Computed values

1. Ta₃InC (space group No. 63): r2SCAN meta-GGA colour CIELAB (L*) 77, colour CIELAB (a*) 1, colour CIELAB (b*) 5, colour CIELAB (C*) 5